r2SCAN gives B-doped 4H-SiC (P6₃mc, 3.0×10²¹ cm⁻³, 6.25% of Si sites substituted) (periodic supercell, dopant charge state q = 0, h site next to 4 C, undoped r2SCAN cell parameters, site point group 3m, SOC not included) (remark: not checked against measurements; another form is close in energy, and other methods may prefer it) a ΔE on doping of the lowest split VBM level of -0.387 eV, a SW of the lowest VBM sublevel of 11 %, a shift caused by doping in the second lowest of the levels split from the top of the valence band of 0.316 eV and a spectral weight (SW) of the second lowest of the levels split from the top of the valence band of 86 %. HSE06-D3(BJ)//r2SCAN+rVV10 gives the reaction MoCl5 → MoCl4* + Cl* at a full inhibitor layer of trichloro(propyl)silane (bound by Si(nPr)Cl3 + H* → SiC3H7Cl2* + HCl; 2.7 per nm²), less one molecule per cell, on amorphous Al2O3 with 7.2×10¹⁴ OH/cm² (1.11 nm² supercell) (remark: not checked against measurements; one patch of a glass that a learned potential made; the slab has a lower form) a transition-state level, with the zero of energy at the separated reactants of -0.30 eV, an activation energy from the adsorbed state of 1.24 eV, a ΔE_TS, inhibited minus uninhibited surface, each at its best site of 1.66 eV and a reaction energy to the adsorbed products, relative to the separated reactants of -0.76 eV. r2SCAN+rVV10 gives a freestanding 3-cation-layer (100) slab cleaved from bulk C2/m β-Ga2O3 (hkl relative to a 12.2 Å × 3.0 Å × 5.8 Å cell, unpassivated) (remark: the same calculation in HSE06 missed its lab check; the k-mesh can miss a band edge) a bulk-referenced IP of the surface with the higher vacuum energy of 9.37 eV and an ionisation energy from the bulk band edge (face with the lower vacuum level) of 7.32 eV. ωB97M-V//ωB97X-D3(BJ) predicts that gaseous AlH2Cl (name: chlorodihydridoaluminium) has a H(1s) character of the hole left by vertical ionisation of 48 %, a Cl(3p) character of the hole left by vertical ionisation of 42 %, an Al(3p) character of the hole left by vertical ionisation of 8 % and a √⟨r²⟩ of the orbital emptied upon vertical ionization of 2.0 Å.